crystal, case, theory, calculated band gap E_g (at the transition state) [eV]
wurtzite GaN with La on 16.7% of the cation sites, "(0001) film at +3% biaxial strain, one quasi-random Ga40La8N48 cell, lowest unconstrained path found for polarization reversal in 48 formula units", HSE06 on r2SCAN+rVV10 geometries, 2.24